RhAl (space group Pm$\bar{3}$m, no. 221), La at the Al position
functional: RPBE on r2SCAN geometries
remark: not checked against measurements
solution energy (against bulk La and bulk Al): 3.27 eV